DFT results

Crystal; Space group; Method; Result
Ba2CaF8 (barium calcium fluoride); C2/m; r²SCAN; "mean Bader effective charge QB of Ba 1.74 e; mean Bader effective charge QB of Ca 1.70 e; mean Bader effective charge QB of F -0.65 e"
Y-Ti-Ir compound YTiIr; P4/nmm; r²SCAN; "mean Bader effective charge QB of Y 1.58 e; mean Bader effective charge QB of Ti 1.30 e; mean Bader effective charge QB of Ir -2.88 e"
Cu-Ag-Zn compound CuAgZn3; Pnma; r²SCAN; "mean Bader effective charge QB of Cu -0.17 e; mean Bader effective charge QB of Ag -0.36 e; mean Bader effective charge QB of Zn 0.18 e"
V2PdPt; Cmmm; r²SCAN; "mean Bader effective charge QB of V 1.04 e; mean Bader effective charge QB of Pd -0.83 e; mean Bader effective charge QB of Pt -1.26 e"
CsNiTc2O8; P-1; r²SCAN+U; "mean Bader effective charge QB of Cs 0.92 e; mean Bader effective charge QB of Ni 1.42 e; mean Bader effective charge QB of Tc 2.50 e; mean Bader effective charge QB of O -0.92 e"
LaGaTe2; R-3m; r²SCAN+rVV10; "mean Bader effective charge QB of La 1.70 e; mean Bader effective charge QB of Ga 0.46 e; mean Bader effective charge QB of Te -1.08 e"
SrRhAgGe (strontium rhodium silver germanide); P4/nmm; r²SCAN; "mean Bader effective charge QB of Sr 1.39 e; mean Bader effective charge QB of Rh -0.60 e; mean Bader effective charge QB of Ag -0.47 e; mean Bader effective charge QB of Ge -0.32 e"
Ba-Th-Mg-Bi compound Ba2ThMg2Bi4; C2/m; r²SCAN+rVV10; "mean Bader effective charge QB of Ba 1.31 e; mean Bader effective charge QB of Th 1.76 e; mean Bader effective charge QB of Mg 1.49 e; mean Bader effective charge QB of Bi -1.84 e"